{"compound": "As3PSe6", "space_group": "Pm, No. 6", "system": "using the As3PTe6 cell parameters", "method": "PET-OMat-S+D3(BJ) (machine-learned potential)", "remark": "without LO-TO splitting", "top zone-centre optical mode [cm-1]": 326}
{"compound": "AuCu3Zn4", "space_group": "P4/mmm", "system": "+1.5% shear strain between [100] and [001]", "method": "DFT-PBEsol", "remark": "without LO-TO splitting", "top zone-centre optical mode [cm-1]": 215}
{"compound": "PtCu3", "space_group": "R-3m, No. 166", "method": "DFT-PBEsol", "remark": "without LO-TO splitting", "top zone-centre optical mode [cm-1]": 260}
{"compound": "ZrNb5", "space_group": "Cmmm, No. 65", "method": "DFT-PBEsol", "remark": "without LO-TO splitting", "top zone-centre optical mode [cm-1]": 183}
{"compound": "Ta5Pd2", "space_group": "I4/mmm", "system": "+2.4% biaxial strain in the (001) plane, other dimensions held", "method": "DFT-r2SCAN", "remark": "without LO-TO splitting", "top zone-centre optical mode [cm-1]": 172}
{"compound": "Ti2MoNi", "space_group": "P4/mmm, No. 123", "method": "DFT-PBEsol", "remark": "without LO-TO splitting", "top zone-centre optical mode [cm-1]": 308}
{"compound": "gamma′-Ni3Al", "space_group": "Pm-3m, No. 221", "system": "+2% strain along [001], no Poisson relaxation", "method": "DFT-PBEsol", "remark": "without LO-TO splitting", "top zone-centre optical mode [cm-1]": 331}
{"compound": "ordered AgBr0.2I0.8", "space_group": "I4/mmm, No. 139", "system": "using the Na5BrI4 cell parameters", "method": "DFT-PBEsol", "remark": "without LO-TO splitting", "top zone-centre optical mode [cm-1]": 133}
{"compound": "AsSbSeTe2", "space_group": "C2/m, No. 12", "method": "r2SCAN+D3(BJ)", "remark": "without LO-TO splitting", "top zone-centre optical mode [cm-1]": 204}
{"compound": "Pd3FeZn2", "space_group": "P4/mmm", "method": "DFT-r2SCAN", "remark": "without LO-TO splitting", "top zone-centre optical mode [cm-1]": 240}
{"compound": "ordered Ta0.5Nb0.5Ru2Pt", "space_group": "I4/mmm, No. 139", "method": "DFT-r2SCAN", "remark": "without LO-TO splitting", "top zone-centre optical mode [cm-1]": 245}
{"compound": "SrYAgSe3", "space_group": "Cmcm, No. 63", "method": "DFT-r2SCAN", "remark": "without LO-TO splitting", "top zone-centre optical mode [cm-1]": 191}